Compound, Symmetry, Method, Hole mass (harmonic mean over directions) [m_e]
trigonal SnPtS4, No. 164, GGA-PBE, 1.391